Simulation summary

With r2SCAN, we obtain for an In atom (bonded to 5 O; 2.72 Å from the defect) at an O vacancy holding two H (charge +2; as one H on metal and a hydroxyl; the missing O was bonded to 3 Ga; nearest metals Ga at 1.9 Å, Ga at 2.2 Å, Ga at 2.3 Å, In at 3.5 Å and Ga at 3.7 Å) in amorphous ternary oxide containing indium and gallium in a mole ratio of 1 to 5 (remark: not checked against measurements; a learned potential made the glass; without the cell's charged background, about 0.2 eV higher per unit of positive charge; with the core hole its sign may differ) an initial-state In 1s binding-energy shift (relative to its element's mean in the defect-free film) of -0.08 eV and an initial-state In 1s binding-energy shift (relative to the same atom without the defect) of 0.52 eV. With r2SCAN, we obtain for an In atom (bonded to 6 O; 3.60 Å from the defect) at an O vacancy (charge +2; the missing O was bonded to 3 In; nearest metals In at 2.3 Å, In at 2.5 Å, In at 3.2 Å, In at 3.6 Å and In at 3.7 Å) in amorphous ternary oxide containing indium and zinc in a mole ratio of 5 to 1 (remark: not checked against measurements; a learned potential made the glass; includes a lasting rearrangement of the glass; without the cell's charged background, about 0.2 eV higher per unit of positive charge; with the core hole its sign may differ) an initial-state In 1s binding-energy shift (relative to its element's mean in the defect-free film) of -0.17 eV and an initial-state In 1s binding-energy shift (relative to the same atom without the defect) of 0.06 eV.